{"compound": "PbRuSb2", "space_group": "R3m", "system": "at 4 GPa", "method": "rSCAN", "D(E) averaged from about 0.2 eV below to about 0.2 eV above E_F [states/eV per atom]": 0.672, "⟨v_F⟩ [10⁵ m/s]": 4.903}
{"compound": "Ba1 Ni1 S2", "space_group": "No. 129", "system": "+2% strain along [001], no Poisson relaxation", "method": "WC", "D(E) averaged from about 0.2 eV below to about 0.2 eV above E_F [states/eV per atom]": 0.492, "strain energy [meV per atom]": 3.336, "uniaxial tensile stress (negative in compression) [GPa]": 2.295}
{"compound": "Ba1 Ir1 O4 Sr1", "space_group": "No. 107", "method": "DFT-PBEsol", "D(E) averaged from about 0.2 eV below to about 0.2 eV above E_F [states/eV per atom]": 0.529}
{"compound": "ordered TiGa0.75Al0.25", "space_group": "No. 47", "method": "rSCAN", "D(E) averaged from about 0.2 eV below to about 0.2 eV above E_F [states/eV per atom]": 0.672}
{"compound": "B2 SiRu", "method": "PBE+rVV10L", "D(E) averaged from about 0.2 eV below to about 0.2 eV above E_F [states/eV per atom]": 0.148}
{"compound": "ZrTi3NbN5", "space_group": "I4mm", "system": "+2.4% biaxial strain in the (001) plane", "method": "DFT-PBEsol", "D(E) averaged from about 0.2 eV below to about 0.2 eV above E_F [states/eV per atom]": 0.428, "strain energy [meV per atom]": 23.22, "mean in-plane stress σ_∥ (positive = tensile) [GPa]": 14.55}
{"compound": "Pt3PdGe2Si2", "space_group": "Pm", "system": "at 2 GPa", "method": "revTPSS", "D(E) averaged from about 0.2 eV below to about 0.2 eV above E_F [states/eV per atom]": 0.257}
{"compound": "Co1 Mn1 O6 Y2", "space_group": "No. 187", "system": "under biaxial strain of +2% in the (11-20) plane", "method": "optB86b-vdW", "remark": "not the ground state", "D(E) averaged from about 0.2 eV below to about 0.2 eV above E_F [states/eV per atom]": 0.413, "DOS spin polarization near E_F [%]": -69.23, "highest spin moment of any atom [Bohr magnetons]": 3.497}
{"compound": "Mo1 Re1 S2 Se2", "space_group": "No. 187", "method": "DFT (LDA)", "D(E) averaged from about 0.2 eV below to about 0.2 eV above E_F [states/eV per atom]": 0.527}
{"compound": "Bi1 Ga1 Te2 Zr2", "space_group": "No. 115", "method": "DFT-PBEsol", "remark": "doubtful", "D(E) averaged from about 0.2 eV below to about 0.2 eV above E_F [states/eV per atom]": 0.217}
{"compound": "Au3 Ni5", "space_group": "No. 139", "system": "under biaxial strain of -2% in the (110) plane", "method": "DFT-PBE", "D(E) averaged from about 0.2 eV below to about 0.2 eV above E_F [states/eV per atom]": 1.469, "DOS spin polarization near E_F [%]": -72.42, "highest spin moment of any atom [Bohr magnetons]": 0.575, "strain energy [meV per atom]": 6.905, "mean in-plane stress σ_∥ (positive = tensile) [GPa]": -4.302}
{"compound": "N2 Se2 V1 W1", "space_group": "No. 123", "system": "under biaxial strain of +3% in the (001) plane", "method": "r2SCAN+rVV10", "remark": "doubtful: the average over energy may be far from the value at the Fermi level itself, and can even change the other way", "D(E) averaged from about 0.2 eV below to about 0.2 eV above E_F [states/eV per atom]": 0.408, "DOS spin polarization near E_F [%]": 7.62}